Simulation summary

Task: estimate the r²SCAN+rVV10 result for the etch step *Zr + *OH + HF(g) + HF(g) → *Zr-F + HF(g) + H2O(g) (HF turning OH into H2O, with a second HF as the proton's relay) on monoclinic ZrO₂(1̄11) hydroxylated with 2.3 terminal and 2.3 bridging OH plus 2.3 H₂O per nm² (simulation box with 1.33 nm² in-plane area) (remark: the saddle covers only a later part of the step).
Answer: zero-point correction to the activation barrier (from the start of the path) -0.01 eV and change in zero-point energy from the separated reactants to the transition state 0.18 eV

Q: What does r²SCAN+rVV10 give for the reaction O-H* + SiMe(OMe)3 → O-SiMe(OMe)2* + MeOH (first ligand exchange) on hydroxylated α-Al2O3(0001), with 15.3 bridging OH per nm² (1.37 nm² cell) (remark: the saddle may be that of another motion)?
A: The ZPE correction to the activation energy relative to the adsorbed state is -0.02 eV and the ZPE(TS) − ZPE(separated reactants) is 0.00 eV.

Task: estimate the r²SCAN+rVV10 result for the ligand transfer O* + CCl4 → O-CCl3* + Cl*, which hands Cl to a top W atom (originally bonded to 5 O) on unmodified (001) face of monoclinic-phase WO₃ (periodic surface cell, 1.08 nm² in area) (remark: the saddle may be that of another motion).
Answer: ZPE correction to the activation energy from the adsorbed state 0.00 eV and zero-point vibrational energy correction to the TS energy, with separated reactants as the zero of energy 0.02 eV

Q: What does r²SCAN+rVV10 give for the ligand transfer F* + SiHCl(CH3)2 → Cl* + SiHF(CH3)2, which hands Cl to a top Y atom (originally bonded to 3 O and 3 F) on fluorinated bixbyite Y2O3(111), with 3.1 F per nm² (1.94 nm² cell) (remark: the reagent may bind far more strongly at the surface's O)?
A: The ZPE correction to the activation energy from the adsorbed state is 0.00 eV and the zero-point correction to the adsorption energy before reaction is 0.02 eV.

Q: What does r²SCAN+rVV10 give for the reaction In(CH3)3(g) + H* → In(CH3)2* + CH4(g) (exchange with a surface group; the molecule's C atom bonds to the surface group's H atom, and the rest of the molecule stays on the surface) at a surface N atom on H-terminated InN(0001̄) (0.75 ML H coverage, 1.30 nm² surface cell)?
A: The ZPE correction to the activation barrier, relative to the adsorbed state is -0.14 eV, the ZPE correction to the apparent activation barrier, measured from the separated reactants is -0.10 eV, the zero-point energy correction to the adsorption energy before reaction is 0.04 eV and the ZPE correction to the reaction energy, separated reactants → separated products is 0.00 eV.

Task: estimate the r²SCAN+rVV10 result for the reaction O-GaCl2* + H2O → O-GaCl(OH)* + HCl (co-reactant's ligand exchange; following O-H* + GaCl3 → O-GaCl2* + HCl; the grafted Ga is bonded to one O and one OH of the surface) on OH-covered bixbyite In₂O₃(111), bridging OH site density 3.4 per nm² (slab model with a 1.78 nm² lateral cell).
Answer: ZPE correction to the activation barrier, relative to the adsorbed state -0.15 eV, ZPE correction to the apparent activation barrier, measured from the separated reactants -0.03 eV, zero-point energy correction to the adsorption energy before reaction 0.12 eV and ZPE correction to the reaction energy, separated reactants → separated products -0.06 eV

Q: What does r²SCAN+rVV10 give for the reaction O-As(NMe2)2* + H2O → O-As(NMe2)(OH)* + HNMe2 (co-reactant's ligand exchange; following O-H* + As(NMe2)3 → O-As(NMe2)2* + HNMe2; the grafted As is bonded to one O of the surface) on α-cristobalite SiO2(101) with 4.9 single silanols per nm² (1.63 nm² cell)?
A: The ZPE correction to the activation energy relative to the adsorbed state is 0.01 eV, the ZPE(TS) − ZPE(separated reactants) is 0.11 eV, the zero-point energy correction to the adsorption energy before reaction is 0.10 eV and the ZPE correction to the reaction energy from separated reactants to separated products is 0.07 eV.

Task: estimate the r²SCAN+rVV10 result for the etch step *Ga + *OH + HI(g) → *Ga-I + H2O(g) (HI turning OH into H2O) on hydroxylated β-Ga2O3(010), with 5.8 terminal OH and 5.8 bridging OH per nm² (1.37 nm² cell) (remark: the saddle covers only a later part of the step).
Answer: zero-point correction to the activation barrier (from the start of the path) 0.00 eV and change in zero-point energy from the separated reactants to the transition state 0.15 eV

Task: estimate the r²SCAN+rVV10 result for the ligand transfer F* + AlH(CH3)2 → H* + AlF(CH3)2, which hands H to a top Ga atom (originally bonded to 5 F) on fivefold-coordinated site on GaF₃(011̄2) (periodic surface cell, 2.01 nm² in area) (remark: the saddle covers only a later part of the step; the saddle may be that of another motion).
Answer: ZPE(TS) − ZPE(IS), with IS the start of the reaction path -0.01 eV and zero-point vibrational energy correction to the TS energy, with separated reactants as the zero of energy 0.10 eV

Task: estimate the r²SCAN+rVV10 result for the reaction Si-H* + GeBr4 → Si-GeBr3* + HBr (ligand exchange on a hydrogen-ended surface) on Si(100)-(2×1), with one H on each dimer atom (1.18 nm² cell).
Answer: ZPE correction to the activation energy relative to the adsorbed state -0.08 eV, ZPE(TS) − ZPE(separated reactants) -0.08 eV, zero-point energy correction to the adsorption energy before reaction 0.01 eV and ZPE correction to the reaction energy from separated reactants to separated products -0.05 eV

Task: estimate the r²SCAN+rVV10 result for the etch step (*Si)SiH3 + *Ge-H → *Si-*Ge + SiH4(g) (SiH4 leaving, with a neighbour's H; once the site has reacted with 2 H2) on Si0.5Ge0.5(100)-(2×1), with one H on each dimer atom (at the Si that starts bonded to H at 1.48, H at 1.49, H at 1.49 and Si at 2.35 Å, whose 2.35 Å bond breaks, 1.22 nm² cell) (remark: one random arrangement of the alloy).
Answer: ΔZPE‡ -0.10 eV

Task: estimate the r²SCAN+rVV10 result for the reaction SiH3* → SiH2* + H* (decomposition of an adsorbed fragment; the group's H moves to a surface Ge atom that is three or more bonds from its site, and its Si atom bonds to a surface Ge atom that is two bonds from its site) at the two atoms of one dimer (Ge-SiH3 and Ge-H) on otherwise clean Ge(001)-2×1 at ε∥ = +1.5% (slab model with a 2.64 nm² lateral cell) (remark: other bonds change too; the saddle covers only part of the step).
Answer: zero-point vibrational energy correction to the barrier height -0.08 eV

Q: What does r²SCAN+rVV10 give for the reaction O-H* + SnCl2 → O-SnCl* + HCl (first ligand exchange) on hydroxylated rutile-SnO₂(110) carrying 4.7 terminal OH nm⁻² and 4.7 bridging OH nm⁻² (slab model with a 1.29 nm² lateral cell) (remark: other bonds change too; sensitive to the slab's thickness)?
A: The ZPE correction to the activation barrier, relative to the adsorbed state is -0.11 eV and the zero-point energy correction to the adsorption energy before reaction is 0.02 eV.

Q: What does r²SCAN+rVV10 give for the ligand transfer F* + AlCl(CH3)2 → CH3* + AlFCl(CH3), which hands CH3 to a top Zr atom (originally bonded to 6 F) on β-ZrF4(-111) (1.80 nm² cell)?
A: The ZPE correction to the activation energy from the adsorbed state is 0.01 eV, the zero-point vibrational energy correction to the TS energy, with separated reactants as the zero of energy is 0.06 eV, the zero-point correction to the adsorption energy before reaction is 0.06 eV and the ZPE correction to the reaction energy (separated reactants → separated products) is -0.02 eV.

Task: estimate the r²SCAN+rVV10 result for the reaction Si2H6(g) → SiH3* + SiH3* (dissociative adsorption; SiH3 goes to the Al atom and SiH3 to the As atom) at two bonded surface atoms (bare Al and bare As) on clean AlAs(110) surface (simulation box cross-sectional area: 1.36 nm2).
Answer: ZPE correction to the activation energy relative to the adsorbed state -0.04 eV, ZPE(TS) − ZPE(separated reactants) -0.01 eV, zero-point energy correction to the adsorption energy before reaction 0.04 eV and zero-point correction to the reaction energy from the separated reactants to the product 0.02 eV

Q: What does r²SCAN+rVV10 give for the etch step *Mo + *NH2 + HF(g) → *Mo-F + NH3(g) (HF turning NH2 into NH3; once the site has reacted with 2 HF) on clean β-Mo₂N(001) (periodic surface cell, 1.44 nm² in area) (remark: r2SCAN+rVV10's magnetism here may be an artefact; the surface is metastable, as it has a lower form)?
A: The ZPE correction to the activation energy from the adsorbed state is -0.03 eV, the zero-point vibrational energy correction to the TS energy, with separated reactants as the zero of energy is 0.02 eV and the zero-point correction to the adsorption energy before reaction is 0.05 eV.

Q: What does r²SCAN+rVV10 give for the reaction SiH2Cl2(g) + H* → SiH2Cl* + HCl(g) (exchange with a surface group; the molecule's Si atom gives one of its own H atoms to the leaving group, and takes the surface's) at a surface Si atom on H-covered 4H-SiC(11-20) (1.07 nm² cell)?
A: The ZPE correction to the activation energy relative to the adsorbed state is -0.11 eV, the ZPE(TS) − ZPE(separated reactants) is -0.10 eV, the zero-point energy correction to the adsorption energy before reaction is 0.01 eV and the ZPE correction to the reaction energy from separated reactants to separated products is -0.07 eV.

Task: estimate the r²SCAN+rVV10 result for the reaction Bi(CH3)3(g) → Bi(CH3)2* + CH3* (dissociative adsorption; Bi(CH3)2 goes to the As atom and CH3 to the In atom) at two bonded surface atoms (bare In and bare As) on clean InAs(110) surface (slab model with a 1.57 nm² lateral cell).
Answer: ZPE correction to the activation barrier, relative to the adsorbed state -0.04 eV, ZPE correction to the apparent activation barrier, measured from the separated reactants 0.00 eV, zero-point energy correction to the adsorption energy before reaction 0.04 eV and zero-point energy correction to the reaction energy from the separated reactants to the product 0.01 eV

Task: estimate the r²SCAN+rVV10 result for the reaction CCTBA → CO* + C11H10Co2O5* (dissociative adsorption) on bare Rh(111) (0.99 nm² cell) (remark: r2SCAN+rVV10's magnetism here may be an artefact).
Answer: ZPE correction to the activation barrier, relative to the adsorbed state -0.02 eV, ZPE correction to the apparent activation barrier, measured from the separated reactants -0.08 eV and zero-point energy correction to the adsorption energy before reaction -0.06 eV